Within HSE06 hybrid DFT, SnPb3Se2Te2 in Fmm2 is found to have a hole conductivity effective mass (directional harmonic mean) of 0.142 m_0 and a mixing energy relative to Pb<sub>2</sub>SeTe and Sn<sub>2</sub>SeTe in the Pmm2 structure of -0.464 meV per atom.
BiCuSrTe<sub>3</sub> in P2<sub>1</sub>/m was studied in optB88-vdW (remark: doubtful), where its hole conductivity effective mass (directional harmonic mean) equals 0.712 m_0.
Ca2BiCl in R-3m was studied in optB88-vdW, where its hole conductivity effective mass (directional harmonic mean) equals 0.274 m_0, its G<sub>Hill</sub> equals 12.15 GPa, its modulus of elasticity (Hill average) equals 31.79 GPa, its second-order elastic constant C<sub>11</sub> equals 51.89 GPa and its second-order elastic constant C<sub>12</sub> equals 24.28 GPa.
Within r2SCAN meta-GGA, WNa<sub>2</sub>O<sub>2</sub>F<sub>4</sub> in C2/m (remark: doubtful) is found to have a hole conductivity effective mass (directional harmonic mean) of 2.926 m_0.
Within DFT-LDA, PtZrHfS<sub>6</sub> in P3m1 (remark: doubtful: the gap is so narrow that the bands may be inverted) is found to have a hole conductivity effective mass (directional harmonic mean) of 0.725 m_0.
Within r2SCAN meta-GGA, SnSi5 in I-4m2 is found to have a hole conductivity effective mass (directional harmonic mean) of 0.190 m_0.
Rb4SSe in P4/mmm was studied in DFT-LDA (remark: doubtful), where its hole conductivity effective mass (directional harmonic mean) equals 2.609 m_0.
PbNaSeI in R3m was studied in DFT (PBEsol), where its hole conductivity effective mass (directional harmonic mean) equals 0.812 m_0, its G<sub>Hill</sub> equals 13.85 GPa, its modulus of elasticity (Hill average) equals 35.61 GPa, its second-order elastic constant C<sub>11</sub> equals 48.41 GPa and its second-order elastic constant C<sub>12</sub> equals 17.51 GPa.
BeGePAs in I2<sub>1</sub>2<sub>1</sub>2<sub>1</sub> was studied in DFT (PBEsol), where its hole conductivity effective mass (directional harmonic mean) equals 0.215 m_0, its G<sub>Hill</sub> equals 59.05 GPa, its modulus of elasticity (Hill average) equals 143.0 GPa, its largest normal-mode wavenumber at the simulation cell's Brillouin-zone center equals 583.1 cm-1, its Voigt-Reuss-Hill Poisson ratio ν<sub>VRH</sub> equals 0.210 and its longitudinal sound velocity v<sub>l</sub> (polycrystalline) equals 6.165 km s⁻¹.
ordered Cs<sub>0.75</sub>Rb<sub>0.25</sub>AsH in P1 was studied in r2SCAN meta-GGA, where its hole conductivity effective mass (directional harmonic mean) equals 0.581 m_0, its largest normal-mode wavenumber at the simulation cell's Brillouin-zone center equals 2036 cm-1 and its mixing energy relative to CsAsH and RbAsH in the C2/m structure equals 3.404 meV per atom.
Within rVV10, ordered GeS<sub>1.5</sub>Se<sub>0.5</sub> in Cm is found to have a hole conductivity effective mass (directional harmonic mean) of 1.544 m_0.
SnIn<sub>2</sub>SrO<sub>6</sub> in R-3 was studied in HLE17 (remark: doubtful), where its hole conductivity effective mass (directional harmonic mean) equals 2.778 m_0.
ordered CaSn<sub>2</sub>Se<sub>0.5</sub>S<sub>2.5</sub> in Cmmm was studied in r2SCAN meta-GGA, where its hole conductivity effective mass (directional harmonic mean) equals 0.110 m_0 and its largest normal-mode wavenumber at the simulation cell's Brillouin-zone center equals 220.9 cm-1.
Ga<sub>4</sub>AlP<sub>2</sub>BiSb<sub>2</sub> in Cm was studied in HSE06 hybrid DFT, where its hole conductivity effective mass (directional harmonic mean) equals 0.113 m_0 and its mixing energy relative to Ga<sub>4</sub>AlP<sub>2</sub>Sb<sub>3</sub> and Ga<sub>4</sub>AlP<sub>2</sub>Bi<sub>3</sub> in the Cm structure equals 3.446 meV per atom.
YNa<sub>3</sub>O<sub>3</sub> in Pm-3m was studied in r2SCAN meta-GGA, where its hole conductivity effective mass (directional harmonic mean) equals 0.767 m_0.
Within r2SCAN meta-GGA, In<sub>2</sub>Sc<sub>3</sub>LuN<sub>6</sub> in P3m1 is found to have a hole conductivity effective mass (directional harmonic mean) of 0.434 m_0.
Pb<sub>2</sub>SbAsO<sub>4</sub>I<sub>2</sub> in Amm2 was studied in vdW-DF3-opt1, where its hole conductivity effective mass (directional harmonic mean) equals 1.087 m_0.
Within SOGGA, Hg3Mg2Zn2Se7 in P1 is found to have a hole conductivity effective mass (directional harmonic mean) of 0.157 m_0.
BiLi<sub>2</sub>Rb in Fm-3m was studied in r2SCAN+D3(BJ), where its hole conductivity effective mass (directional harmonic mean) equals 0.192 m_0.
AgMgCsO<sub>2</sub> in Cmme was studied in r2SCAN+D3(BJ), where its hole conductivity effective mass (directional harmonic mean) equals 0.694 m_0.
AlGa<sub>2</sub>BN<sub>4</sub> in P-42m was studied in DFT-LDA, where its hole conductivity effective mass (directional harmonic mean) equals 0.599 m_0.
ordered SrZr<sub>0.5</sub>Ti<sub>0.5</sub>O<sub>3</sub> in Pm was studied in r2SCAN+D3(BJ)-ATM, where its hole conductivity effective mass (directional harmonic mean) equals 2.970 m_0, its largest normal-mode wavenumber at the simulation cell's Brillouin-zone center equals 838.6 cm-1 and its mixing energy relative to SrTiO<sub>3</sub> and SrZrO<sub>3</sub> in the P21/m structure equals 8.731 meV per atom.
Within DFT (PBEsol), Pb<sub>2</sub>Sb<sub>2</sub>O<sub>7</sub> in Imma is found to have a hole conductivity effective mass (directional harmonic mean) of 1.544 m_0, a G<sub>Hill</sub> of 72.40 GPa, a modulus of elasticity (Hill average) of 186.3 GPa, a Voigt-Reuss-Hill Poisson ratio ν<sub>VRH</sub> of 0.287 and a longitudinal sound velocity v<sub>l</sub> (polycrystalline) of 5.401 km s⁻¹.
Within r2SCAN+D3(BJ), BiMgCaCl in R-3m is found to have a hole conductivity effective mass (directional harmonic mean) of 0.345 m_0.
RhAg<sub>2</sub>CsF<sub>6</sub> in R-3 was studied in DFT-LDA (remark: doubtful), where its hole conductivity effective mass (directional harmonic mean) equals 8.096 m_0.
AlIn<sub>2</sub>LiCl<sub>6</sub> in Fm-3m was studied in DFT (PBEsol), where its hole conductivity effective mass (directional harmonic mean) equals 0.781 m_0, its G<sub>Hill</sub> equals 15.66 GPa, its modulus of elasticity (Hill average) equals 40.19 GPa, its second-order elastic constant C<sub>11</sub> equals 50.39 GPa and its second-order elastic constant C<sub>12</sub> equals 21.22 GPa.
SnCuLuS<sub>3</sub> in P2<sub>1</sub>/m was studied in DFT (PBEsol), where its hole conductivity effective mass (directional harmonic mean) equals 0.620 m_0.
Within r2SCAN meta-GGA, TlAgNa<sub>2</sub>Br<sub>5</sub>Cl in P1 (remark: doubtful) is found to have a hole conductivity effective mass (directional harmonic mean) of 1.328 m_0.
Within DFT (PBEsol), CaLaAsSe in R3m is found to have a hole conductivity effective mass (directional harmonic mean) of 0.569 m_0, a G<sub>Hill</sub> of 35.06 GPa, a modulus of elasticity (Hill average) of 87.29 GPa, a second-order elastic constant C<sub>11</sub> of 105.8 GPa and a second-order elastic constant C<sub>12</sub> of 31.71 GPa.
SnCsFBr<sub>2</sub> in P2<sub>1</sub>/m was studied in DFT-LDA, where its hole conductivity effective mass (directional harmonic mean) equals 0.724 m_0.
CsScTe2 in R-3m was studied in DFT-LDA, where its hole conductivity effective mass (directional harmonic mean) equals 0.256 m_0.
Within BEEF-vdW, VAl<sub>3</sub>O<sub>4</sub>Cl<sub>4</sub> in Fmm2 (remark: doubtful) is found to have a hole conductivity effective mass (directional harmonic mean) of 5.169 m_0.